Computed values

HSE06+D3 predicts that Ga2TeSe2 (Pmmn) has an E_form of -0.53 eV atom⁻¹. r²SCAN gives Al5(SH)S7 (P1) an E_form of -1.09 eV atom⁻¹. r2SCAN's bands fitted to HSE06's (with spin-orbit coupling) predicts that CdAsP (I212121) (temperature: 600, bands: hse06, carriers: electrons, doping: 19) has an electronic band gap used (HSE06 hybrid functional, spin-orbit effects included) of 1.17 eV. rev-vdW-DF2 predicts that Rh3InBi2 (P63/mcm) has a net spin moment of 0.00 Bohr magnetons per atom. phonons alone in r2SCAN, at 300 K predicts that Sc3HfN4 (Pm-3m) has an electron MFP at 300 K from r²SCAN of 16.7 nm. Boltzmann equation in r2SCAN+U gives HfVO3 (Pna21) a coherence fraction κC/κL at 300 K (r2SCAN+U, BTE) of 3.00 % and a mean relative phonon linewidth at 300 K (BTE, r2SCAN+U) of 1.40 %. r2SCAN with the gap of HSE06, with independent particles predicts that Na2VTe2 (R-3m) has an extinction coefficient k of the film at 193 nm of 1.63 and a film refractive index at 193 nm of 2.11. Boltzmann equation in r2SCAN predicts that chalcopyrite BeGeN2 (temperature: 300) has an average lattice thermal conductivity at 300 K from the Boltzmann transport equation with r2SCAN of 78.85 W/(m·K), a minimum over directions of the r2SCAN lattice thermal conductivity (LTC) at 300 K of 74.2 W/(m·K), a lattice thermal conductivity anisotropy ratio κ_max/κ_min at 300 K (BTE, r2SCAN) of 1.19, a mean relative phonon linewidth at 300 K (BTE, r2SCAN) of 0.23 % and an off-diagonal share of the lattice thermal conductivity at 300 K from r2SCAN Boltzmann transport of 0.39 %.